DFT results

[r2SCAN+rVV10] Hf-W-La-O glass (cation ratio Hf:W:La = 50:27:23) (remark: a learned potential made the glass; this method failed its lab check; its conductivities tend to be low): 600 K thermal conductivity by the Allen-Feldman (AF) method = 0.768 W m⁻¹ K⁻¹
[r2SCAN+rVV10] arsenic-antimony-tellurium glass (20 at.% As, 27 at.% Sb and 53 at.% Te) (remark: a learned potential made the glass; this method failed its lab check; its conductivities tend to be low): 600 K thermal conductivity by the Allen-Feldman (AF) method = 0.146 W m⁻¹ K⁻¹
[r2SCAN+rVV10] Hf18.4Zr12.5Al5.9O48.7N14.6 glass (remark: a learned potential made the glass; this method failed its lab check; its conductivities tend to be low): 100 K thermal conductivity by the Allen-Feldman (AF) method = 0.403 W m⁻¹ K⁻¹, 150 K thermal conductivity by the Allen-Feldman (AF) method = 0.567 W m⁻¹ K⁻¹, 200 K thermal conductivity by the Allen-Feldman (AF) method = 0.692 W m⁻¹ K⁻¹, 250 K thermal conductivity by the Allen-Feldman (AF) method = 0.784 W m⁻¹ K⁻¹, 400 K thermal conductivity by the Allen-Feldman (AF) method = 0.933 W m⁻¹ K⁻¹, 500 K thermal conductivity by the Allen-Feldman (AF) method = 0.980 W m⁻¹ K⁻¹
[r2SCAN+rVV10] Al-Si-B-O glass (cation ratio Al:Si:B = 69:26:5) (remark: a learned potential made the glass; this method failed its lab check; its conductivities tend to be low): 600 K thermal conductivity by the Allen-Feldman (AF) method = 1.43 W m⁻¹ K⁻¹
[r2SCAN+rVV10] amorphous Si53Na26Zr12Ti9 oxide (remark: a learned potential made the glass; this method failed its lab check; its conductivities tend to be low): 600 K thermal conductivity by the Allen-Feldman (AF) method = 0.854 W m⁻¹ K⁻¹
[r2SCAN+rVV10] (Al0.6La0.4)2O3 glass (remark: a learned potential made the glass; this method failed its lab check; its conductivities tend to be low): 100 K thermal conductivity by the Allen-Feldman (AF) method = 0.393 W m⁻¹ K⁻¹, 150 K thermal conductivity by the Allen-Feldman (AF) method = 0.561 W m⁻¹ K⁻¹, 200 K thermal conductivity by the Allen-Feldman (AF) method = 0.684 W m⁻¹ K⁻¹, 250 K thermal conductivity by the Allen-Feldman (AF) method = 0.771 W m⁻¹ K⁻¹, 400 K thermal conductivity by the Allen-Feldman (AF) method = 0.913 W m⁻¹ K⁻¹, 500 K thermal conductivity by the Allen-Feldman (AF) method = 0.958 W m⁻¹ K⁻¹
[r2SCAN+rVV10] indium-arsenic-selenium glass (12 at.% In, 28 at.% As and 60 at.% Se) (remark: a learned potential made the glass; this method failed its lab check; its conductivities tend to be low): 100 K thermal conductivity by the Allen-Feldman (AF) method = 0.147 W m⁻¹ K⁻¹, 150 K thermal conductivity by the Allen-Feldman (AF) method = 0.157 W m⁻¹ K⁻¹, 200 K thermal conductivity by the Allen-Feldman (AF) method = 0.162 W m⁻¹ K⁻¹, 250 K thermal conductivity by the Allen-Feldman (AF) method = 0.164 W m⁻¹ K⁻¹, 400 K thermal conductivity by the Allen-Feldman (AF) method = 0.166 W m⁻¹ K⁻¹, 500 K thermal conductivity by the Allen-Feldman (AF) method = 0.167 W m⁻¹ K⁻¹
[r2SCAN+rVV10] amorphous Al78P22 oxide (remark: a learned potential made the glass; this method failed its lab check; its conductivities tend to be low): 600 K thermal conductivity by the Allen-Feldman (AF) method = 1.36 W m⁻¹ K⁻¹
[r2SCAN+rVV10] Ga-doped SiO2 glass (24 cation % Ga) (remark: a learned potential made the glass; this method failed its lab check; its conductivities tend to be low): 600 K thermal conductivity by the Allen-Feldman (AF) method = 0.904 W m⁻¹ K⁻¹
[r2SCAN+rVV10] germanium-tellurium-sulfur glass (47 at.% Ge, 23 at.% Te and 30 at.% S) (remark: a learned potential made the glass; this method failed its lab check; its conductivities tend to be low): 100 K thermal conductivity by the Allen-Feldman (AF) method = 0.166 W m⁻¹ K⁻¹, 150 K thermal conductivity by the Allen-Feldman (AF) method = 0.179 W m⁻¹ K⁻¹, 200 K thermal conductivity by the Allen-Feldman (AF) method = 0.184 W m⁻¹ K⁻¹, 250 K thermal conductivity by the Allen-Feldman (AF) method = 0.187 W m⁻¹ K⁻¹, 400 K thermal conductivity by the Allen-Feldman (AF) method = 0.190 W m⁻¹ K⁻¹, 500 K thermal conductivity by the Allen-Feldman (AF) method = 0.191 W m⁻¹ K⁻¹
[r2SCAN+rVV10] Si0.29C0.591N0.118:H glass (7 at.% H, mass density 2.098 g cm⁻³) (remark: a learned potential made the glass; this method failed its lab check; its conductivities tend to be low): 100 K thermal conductivity by the Allen-Feldman (AF) method = 0.391 W m⁻¹ K⁻¹, 150 K thermal conductivity by the Allen-Feldman (AF) method = 0.598 W m⁻¹ K⁻¹, 200 K thermal conductivity by the Allen-Feldman (AF) method = 0.750 W m⁻¹ K⁻¹, 250 K thermal conductivity by the Allen-Feldman (AF) method = 0.858 W m⁻¹ K⁻¹, 400 K thermal conductivity by the Allen-Feldman (AF) method = 1.04 W m⁻¹ K⁻¹, 500 K thermal conductivity by the Allen-Feldman (AF) method = 1.10 W m⁻¹ K⁻¹
[r2SCAN+rVV10] amorphous Ga32Si28W20Zn20 oxide (remark: a learned potential made the glass; this method failed its lab check; its conductivities tend to be low): 100 K thermal conductivity by the Allen-Feldman (AF) method = 0.348 W m⁻¹ K⁻¹, 150 K thermal conductivity by the Allen-Feldman (AF) method = 0.444 W m⁻¹ K⁻¹, 200 K thermal conductivity by the Allen-Feldman (AF) method = 0.505 W m⁻¹ K⁻¹, 250 K thermal conductivity by the Allen-Feldman (AF) method = 0.547 W m⁻¹ K⁻¹, 400 K thermal conductivity by the Allen-Feldman (AF) method = 0.620 W m⁻¹ K⁻¹, 500 K thermal conductivity by the Allen-Feldman (AF) method = 0.645 W m⁻¹ K⁻¹
[r2SCAN+rVV10] SiC0.19 glass (mass density 2.512 g cm⁻³) (remark: a learned potential made the glass; this method failed its lab check; its conductivities tend to be low): 100 K thermal conductivity by the Allen-Feldman (AF) method = 0.414 W m⁻¹ K⁻¹, 150 K thermal conductivity by the Allen-Feldman (AF) method = 0.574 W m⁻¹ K⁻¹, 200 K thermal conductivity by the Allen-Feldman (AF) method = 0.670 W m⁻¹ K⁻¹, 250 K thermal conductivity by the Allen-Feldman (AF) method = 0.729 W m⁻¹ K⁻¹, 400 K thermal conductivity by the Allen-Feldman (AF) method = 0.808 W m⁻¹ K⁻¹, 500 K thermal conductivity by the Allen-Feldman (AF) method = 0.830 W m⁻¹ K⁻¹
[r2SCAN+rVV10] antimony-tellurium-selenium-sulfur glass (14 at.% Sb, 13 at.% Te, 64 at.% Se and 9 at.% S) (remark: a learned potential made the glass; this method failed its lab check; its conductivities tend to be low): 100 K thermal conductivity by the Allen-Feldman (AF) method = 0.131 W m⁻¹ K⁻¹, 150 K thermal conductivity by the Allen-Feldman (AF) method = 0.136 W m⁻¹ K⁻¹, 200 K thermal conductivity by the Allen-Feldman (AF) method = 0.138 W m⁻¹ K⁻¹, 250 K thermal conductivity by the Allen-Feldman (AF) method = 0.139 W m⁻¹ K⁻¹, 400 K thermal conductivity by the Allen-Feldman (AF) method = 0.141 W m⁻¹ K⁻¹, 500 K thermal conductivity by the Allen-Feldman (AF) method = 0.141 W m⁻¹ K⁻¹
[r2SCAN+rVV10] Ti-Ta-Nb-O glass (cation ratio Ti:Ta:Nb = 37:33:30) (remark: a learned potential made the glass; this method failed its lab check; its conductivities tend to be low): 600 K thermal conductivity by the Allen-Feldman (AF) method = 0.953 W m⁻¹ K⁻¹
[r2SCAN+rVV10] arsenic-antimony-selenium-sulfur glass (13 at.% As, 20 at.% Sb, 56 at.% Se and 11 at.% S) (remark: a learned potential made the glass; this method failed its lab check; its conductivities tend to be low): 100 K thermal conductivity by the Allen-Feldman (AF) method = 0.132 W m⁻¹ K⁻¹, 150 K thermal conductivity by the Allen-Feldman (AF) method = 0.139 W m⁻¹ K⁻¹, 200 K thermal conductivity by the Allen-Feldman (AF) method = 0.142 W m⁻¹ K⁻¹, 250 K thermal conductivity by the Allen-Feldman (AF) method = 0.143 W m⁻¹ K⁻¹, 400 K thermal conductivity by the Allen-Feldman (AF) method = 0.145 W m⁻¹ K⁻¹, 500 K thermal conductivity by the Allen-Feldman (AF) method = 0.145 W m⁻¹ K⁻¹